Simulation summary

* intermetallic Ti$_2$MoZn$_3$ (P4/mmm): rev-vdW-DF2 density of states within about 0.2 eV of the Fermi level 0.850 states/eV per atom
* Ti4GaSnN2 (P-6m2), on the lattice of Zr4GaSnN2: DFT-r2SCAN density of states within about 0.2 eV of the Fermi level 0.692 states/eV per atom
* Sr2Au2ZnSi5 (Amm2), -0.5% uniaxial strain along [100]: r2SCAN+SOC density of states within about 0.2 eV of the Fermi level 0.345 states/eV per atom, energy relative to the unstrained cell 0.143 meV/atom, uniaxial stress, positive in tension -0.384 GPa
* intermetallic BaAgSn (P6$_3$/mmc): r2SCAN+SOC density of states within about 0.2 eV of the Fermi level 1.006 states/eV per atom, shear modulus (Hill average) 14.08 GPa, Young's modulus (Hill average) 37.73 GPa, elastic constant C11 68.38 GPa, elastic constant C12 45.98 GPa, elastic constant C13 25.27 GPa
* Ta4Mo3 (R-3m): r2SCAN+D3(BJ)+SOC density of states within about 0.2 eV of the Fermi level 0.686 states/eV per atom
* intermetallic V$_2$Fe (Cmcm), at the lattice parameters of Ti$_2$Fe: DFT-PBEsol density of states within about 0.2 eV of the Fermi level 1.155 states/eV per atom, spin polarisation near the Fermi level 40.86 %, largest spin moment on one atom 1.217 μB
* intermetallic TaWPt$_6$ (P$\bar{6}$m2): HISS+SOC density of states within about 0.2 eV of the Fermi level 0.251 states/eV per atom
* intermetallic InAuNiSn (P3m1), (11$\bar{2}$0)-plane biaxial strain: -0.75%: optB88-vdW density of states within about 0.2 eV of the Fermi level 0.531 states/eV per atom, mean Fermi velocity 7.350 10⁵ m/s, mean in-plane stress, positive in tension -0.783 GPa
* Cu5InP (P4/mmm): AM05 density of states within about 0.2 eV of the Fermi level 0.273 states/eV per atom
* ordered NbAs$_{0.25}$P$_{0.75}$ (Pmm2): DFT (LDA) density of states within about 0.2 eV of the Fermi level 0.147 states/eV per atom
* intermetallic ZrNi$_2$Zn$_3$ (P6/mmm): DFT-r2SCAN density of states within about 0.2 eV of the Fermi level 0.627 states/eV per atom
* ZrTiNb$_2$N$_4$ (zirconium titanium niobium nitride) (Pmmm), at the lattice parameters of ZrTiV$_2$N$_4$: DFT-r2SCAN density of states within about 0.2 eV of the Fermi level 0.406 states/eV per atom
* Cu$_3$AsS$_4$ (P$\bar{4}$3m), (001)-plane biaxial strain: +1.6%: PBEsol+D3 density of states within about 0.2 eV of the Fermi level 0.296 states/eV per atom, energy relative to the unstrained cell 2.262 meV/atom, mean in-plane stress, positive in tension 1.313 GPa
* intermetallic NbCdGa$_2$ (P4/mmm), at the lattice parameters of HfCdGa$_2$: DFT (LDA) density of states within about 0.2 eV of the Fermi level 0.663 states/eV per atom, mean Fermi velocity 4.263 10⁵ m/s
* intermetallic SrPt$_2$ZnMg (I$\bar{4}$m2): DFT-r2SCAN density of states within about 0.2 eV of the Fermi level 0.348 states/eV per atom, Drude plasma energy (mean over directions) 4.918 eV, Drude plasma energy (in the basal plane) 4.461 eV, Drude plasma energy (along c) 5.724 eV, resistivity times mean free path, ρλ (mean over directions) 15.76 10⁻¹⁶ Ω m², resistivity times mean free path, ρλ (in the basal plane) 18.94 10⁻¹⁶ Ω m²
* InPbSb$_2$ (indium lead antimonide) (R$\bar{3}$m): PBEsol+SOC density of states within about 0.2 eV of the Fermi level 0.580 states/eV per atom, mean Fermi velocity 8.399 10⁵ m/s
* Ba2TaS2Se2 (I4/mmm): rMS-RPBEl density of states within about 0.2 eV of the Fermi level 0.506 states/eV per atom
* intermetallic MgZrZn (P4/nmm): r2SCAN+SOC density of states within about 0.2 eV of the Fermi level 0.541 states/eV per atom
* MnGaGe (manganese gallium germanide) (P4/nmm), shear strain of +2.25% between the [110] and [001] directions: DFT-PBEsol density of states within about 0.2 eV of the Fermi level 0.646 states/eV per atom, spin polarisation near the Fermi level -54.19 %, largest spin moment on one atom 1.772 μB, energy relative to the unstrained cell 1.867 meV/atom, shear stress 1.839 GPa; vs experiment: unstrained MnGaGe (Cu2Sb type, P4/nmm): ordered moment 1.66 μB (for Mn, M(I) site)
* SrCdZnSi$_2$ (strontium cadmium zinc silicide) (I$\bar{4}$m2): DFT-r2SCAN density of states within about 0.2 eV of the Fermi level 0.165 states/eV per atom, Drude plasma energy (mean over directions) 3.707 eV, Drude plasma energy (in the basal plane) 3.963 eV, Drude plasma energy (along c) 3.133 eV, resistivity times mean free path, ρλ (mean over directions) 31.85 10⁻¹⁶ Ω m², resistivity times mean free path, ρλ (in the basal plane) 28.53 10⁻¹⁶ Ω m²
* intermetallic Ti$_3$Zn$_2$Ga (P$\bar{3}$m1), at the lattice parameters of Sc$_3$Zn$_2$Ga: DFT-PBEsol density of states within about 0.2 eV of the Fermi level 1.074 states/eV per atom, Drude plasma energy (mean over directions) 2.486 eV, Drude plasma energy (in the basal plane) 2.470 eV, Drude plasma energy (along c) 2.516 eV, resistivity times mean free path, ρλ (mean over directions) 16.55 10⁻¹⁶ Ω m², resistivity times mean free path, ρλ (in the basal plane) 16.66 10⁻¹⁶ Ω m²
* HfTaTi$_2$N$_4$ (hafnium tantalum titanium nitride) (I4/mmm): DFT (LDA) density of states within about 0.2 eV of the Fermi level 0.422 states/eV per atom
* intermetallic Au$_2$In$_3$ (P$\bar{3}$m1): DFT-r2SCAN density of states within about 0.2 eV of the Fermi level 0.364 states/eV per atom, Drude plasma energy (mean over directions) 7.628 eV, Drude plasma energy (in the basal plane) 7.785 eV, Drude plasma energy (along c) 7.304 eV, resistivity times mean free path, ρλ (mean over directions) 10.73 10⁻¹⁶ Ω m², resistivity times mean free path, ρλ (in the basal plane) 10.33 10⁻¹⁶ Ω m²
* RuCuGaAl (F-43m): DFT (LDA) density of states within about 0.2 eV of the Fermi level 0.427 states/eV per atom, mean Fermi velocity 6.600 10⁵ m/s